Calculated properties

Task: estimate the PBEsol ΔSCF on HSE06 geometries result for an added O atom (bonded to 1 Al at 1.80 Å and 2 Ga at 1.90 to 1.92 Å; 1.1 Å into the Al0.25Ga0.75N from the interface at the N face (000-1) of Al0.25Ga0.75N) at an N dangling bond (backed by two Ga and one Al) with O in place of the N (charge 0; 1.1 Å into the Al0.25Ga0.75N from the interface at the N face (000-1) of Al0.25Ga0.75N) in a stack of SiO<sub>2</sub>/Al<sub>0.25</sub>Ga<sub>0.75</sub>N stack with interfaces on the polar Al<sub>0.25</sub>Ga<sub>0.75</sub>N faces (remark: atoms' shifts narrowly missed their lab check; one small model of the interface; includes this model's interface dipole).
Answer: oxygen 1s binding energy minus its average over the interior of the amorphous SiO<sub>2</sub> lacking the defect -0.22 eV, initial-state O 1s CLS vs. the mean line of the defect-free a-SiO<sub>2</sub> interior 1.11 eV and core-hole screening part of the oxygen 1s XPS peak shift from the mean position inside the defect-free amorphous SiO<sub>2</sub> layer -1.33 eV